Calculated properties

r2SCAN with half a core hole gives an O atom (neighbours Ga at 1.82 Å (which has 4 O), Zn at 1.94 Å (4 O), In at 2.04 Å (4 O)) in low-density a-InGaZnO4 model with ρ = 4.75 g·cm⁻³ (quenched sample no. 2, free of defects, convolved with a 1 eV broadening function, energies calibrated on the observed peak of ZnO) (remark: such values missed their lab check; a learned potential made the glass) a X-ray absorption onset E_onset at the O K edge (0.25 Mb criterion) of 531.65 eV, a spectral centroid Ec of the oxygen K-edge absorption in the range 528 to 548 eV of 539.03 eV, an O K-edge XANES peak energy (peak 1 of 2) of 537.5 eV and an E_peak (O K-edge XAS, 2nd of 2 peaks) of 542.1 eV.